Computed values

HSE06 on r²SCAN geometries predicts that an O atom (bonded to 2 In and 1 Zn; to 3 In and 1 Zn without the defect; 2.54 Å from the defect) at an O vacancy holding one H (charge +1; as H on metal; the missing O was bonded to 1 In and 3 Zn; nearest metals Zn at 1.9 Å, Zn at 2.3 Å, Zn at 2.5 Å, In at 2.8 Å and Zn at 3.8 Å) in a-InGaZnO (In:Ga:Zn = 2:1:2) (remark: such values missed their lab check; a learned potential made the glass) has a quadrupole coupling C_Q of ¹⁷O of 5.29 MHz.
r2SCAN predicts that an O atom (bonded to 3 Ga; to 2 Ga without the defect; 2.58 Å from the defect) at an O vacancy holding two H (charge 0; as two H on metals; the missing O was bonded to 3 Ga; nearest metals Ga at 1.7 Å, Ga at 1.9 Å, Ga at 2.0 Å, Ga at 3.2 Å and Zn at 3.2 Å) in amorphous ternary oxide containing gallium and zinc in a mole ratio of 5 to 1 (remark: such values missed their lab check; a learned potential made the glass; includes a lasting rearrangement of the glass) has a quadrupole coupling C_Q of ¹⁷O of 4.89 MHz and a field-gradient asymmetry η of 0.11.
r2SCAN gives an O atom (bonded to 3 In and 1 Zn; 3.59 Å from the defect) at an O vacancy holding one H (charge +1; as H on metal; the missing O was bonded to 3 In and 1 Zn; nearest metals Zn at 2.0 Å, In at 2.1 Å, In at 2.2 Å, In at 2.8 Å and In at 3.5 Å) in amorphous ternary oxide containing indium and zinc in a mole ratio of 2 to 1 (remark: such values missed their lab check; a learned potential made the glass; the sign means little, as η is near 1) a quadrupole coupling C_Q of ¹⁷O of 2.73 MHz and a field-gradient asymmetry η of 0.97.
r2SCAN gives an O atom (bonded to 3 Ga; 2.03 Å from the defect) at interstitial H (charge -1; as a hydroxyl; nearest metals In at 2.6 Å, In at 2.6 Å, Ga at 2.7 Å, In at 2.7 Å and Ga at 3.0 Å) in a-InGaZnO (In:Ga:Zn = 3:2:1) (remark: such values missed their lab check; a learned potential made the glass; it may ionize in a larger cell; metals trap two of the electrons, and in HSE06 such forms are almost never as stable as charge +1) a quadrupole coupling C_Q of ¹⁷O of 4.90 MHz and a field-gradient asymmetry η of 0.14.
r2SCAN gives an O atom (bonded to 2 In and 1 Ga; 3.23 Å from the defect) at an O vacancy (charge +2; the missing O was bonded to 2 In and 2 Ga; nearest metals Ga at 2.1 Å, In at 2.3 Å, Ga at 2.4 Å, In at 2.7 Å and Ga at 3.3 Å) in a-InGaZnO (In:Ga:Zn = 2:3:1) (remark: such values missed their lab check; a learned potential made the glass) a quadrupole coupling C_Q of ¹⁷O of 3.80 MHz and a field-gradient asymmetry η of 0.55.
LAK on r²SCAN geometries gives an O atom (bonded to 1 In, 2 Ga and 1 Zn; to 2 In and 1 Ga without the defect; 2.57 Å from the defect) at an O vacancy with one H 3.6 Å away (charge -1; as H on metal; the missing O was bonded to 2 In and 1 Ga; the metals nearest to the vacant site are Zn at 1.5 Å, In at 1.9 Å, Zn at 2.1 Å, Zn at 2.6 Å and Ga at 3.0 Å) in a-InGaZnO4 cooled at a rate of 270 × 10¹² K/s (remark: such values missed their lab check; a learned potential made the glass; metals trap two of the electrons, and in HSE06 such forms are almost never as stable as charge +1; includes a lasting rearrangement of the glass) a quadrupole coupling C_Q of ¹⁷O of -1.65 MHz.
HSE06 on r²SCAN geometries gives an O atom (bonded to 4 In; 3.53 Å from the defect) at interstitial H (charge +1; as a hydroxyl; nearest metals In at 2.6 Å, Ga at 2.7 Å, In at 2.7 Å, In at 3.3 Å and In at 3.4 Å) in a-InGaZnO (In:Ga:Zn = 10:1:1) (remark: such values missed their lab check; a learned potential made the glass; includes a lasting rearrangement of the glass) a quadrupole coupling C_Q of ¹⁷O of -2.82 MHz.
r2SCAN predicts that an O atom (bonded to 2 In and 2 Ga; 3.95 Å from the defect) at interstitial H (charge +1; as a hydroxyl; nearest metals Ga at 2.4 Å, In at 2.6 Å, Ga at 2.7 Å, Ga at 2.9 Å and Ga at 3.0 Å) in amorphous ternary oxide containing indium and gallium in a mole ratio of 1 to 5 (remark: such values missed their lab check; a learned potential made the glass) has a quadrupole coupling C_Q of ¹⁷O of 1.77 MHz and a field-gradient asymmetry η of 0.83.